Computed values

Calculations on Ti(HN(CH3)2)(NH) adsorbed on N/Ti-terminated TiN(100) with rev-vdW-DF2 yield a shortest bond from adsorbate Ti to surface N of 1.92 Å, a shortest bond from adsorbate Ti to surface Ti of 2.83 Å, a shortest bond from adsorbate N to surface Ti of 2.08 Å, a longest Ti-N bond length within the adsorbate of 2.24 Å and a C-N bond length within the adsorbate of 1.48 Å.